V$_{3}$CoB$_{2}$ (space group Amm2, No. 38) was studied in r²SCAN, where its theoretical density equals 6.42 g cm⁻³, its ΔE vs. competing phases equals 73 meV per atom, its crystal binding energy relative to isolated atoms equals 5.78 eV/atom and its density of states at the Fermi level equals 0.55 per eV per atom.

bismuth orthoborate (space group R32, No. 155) was studied in HSE, where its calculated bandgap energy equals 3.68 eV.

La$_{2}$ZrS$_{5}$ (space group Pmc2$_{1}$, No. 26) was studied in r²SCAN, where its theoretical density equals 4.86 g cm⁻³ and its crystal binding energy relative to isolated atoms equals 5.78 eV/atom. In experiments on La2ZrS5 (Pnma), the density is 5.05 g/cm³.

NaAlSn$_{2}$ (space group I$\bar{4}$2d, No. 122) was studied in GGA-PBE, where its total magnetic moment per atom equals 0.00 μB/atom.